Computed values

According to r2SCAN+rVV10, SrSc2Se4 (space group Pnma) has an elastic constant (C44) of 44.2 GPa, an elastic constant (C55) of 30.2 GPa and an elastic constant (C66) of 34.1 GPa.
According to r2SCAN+rVV10, AgGaCl4 (space group I-4) has an elastic constant (C16) of -2.5 GPa.